- C (space group Fd-3m), interstitial C, net spin 1 μB at charge -1 and 0 μB at charge -2, in a metastable form at charge -1: r2SCAN + one-dimensional multiphonon theory with HSE06 coupling (remark: one charge would lose its carrier to a band; other routes probably dominate; such values missed their lab check badly, and real capture can be far faster) direct multiphonon capture cross-section at 300 K (electron capture at charge -1) 1.4e-20 cm²
- fluorite ceria, Ti in an interstitial position (Ti_i): DD-RSH-CAM (remark: a lower state may be missing; less sure for a partly filled d or f shell; r2SCAN misplaces the host's 4f levels; this method missed its lab check) transition level above valence band (+2/+1) 3.35 eV, transition level below conduction band (+2/+1) 1.79 eV, transition level above valence band (+1/0) 4.08 eV, transition level below conduction band (+1/0) 1.06 eV
- α-cristobalite SiO2(101) slab with 4.9 single Si–OH groups per square nanometer of surface, reaction Ge-O-H* + LaCp3 → Ge-O-La(C5H5)2* + CpH (next cycle's ligand exchange; following O-H* + GeCl4 → O-GeCl3* + HCl and then O-GeCl3* + H2O → O-GeCl2(OH)* + HCl and then O-GeCl2(OH)* + H2O → O-GeCl(OH)2* + HCl and then O-GeCl(OH)2* + H2O → O-Ge(OH)3* + HCl; the grafted Ge is bonded to one O of the surface), 1.63 nm² surface cell: transition-state theory on r2SCAN+rVV10 (remark: this method missed its lab check on barriers; the products lie above the transition state) log10 of the rate constant of crossing the barrier in s⁻¹ (from the adsorbed state, 100 °C) 6.5, log10 of the rate constant of crossing the barrier in s⁻¹ (from the adsorbed state, 200 °C) 7.9, log10 of the rate constant of crossing the barrier in s⁻¹ (from the adsorbed state, 300 °C) 8.8, log10 of the rate constant of crossing the barrier in s⁻¹ (from the adsorbed state, 400 °C) 9.4
- tetragonal (P42/nmc) phase of Hf0.75Zr0.25O2 doped with Ga on 12.5% of cation sites, with 3.12% of the O sites vacant for charge compensation, unstressed, disorder represented by a single Hf21Zr7Ga4O62 quasirandom cell: r²SCAN (remark: the same calculation in r2SCAN+rVV10 missed its lab check; the tetragonal cell is distorted, and is tetragonal only on average) mean static permittivity (at fixed strain) 26.4, lowest principal static permittivity (at fixed strain) 23.1, middle principal static permittivity (at fixed strain) 26.3, highest principal static permittivity (at fixed strain) 30.0